Zn$_{0.625}$Mg$_{0.375}$GeP$_2$ [I$\bar{4}$2d, no. 122], statistically disordered mixed crystal by r2SCAN meta-GGA -> volume 20.7 Å³ per atom
Ge$_{0.896}$Sn$_{0.104}$Se [Pnma, no. 62], statistically disordered mixed crystal by r2SCAN+rVV10 -> volume 24.1 Å³ per atom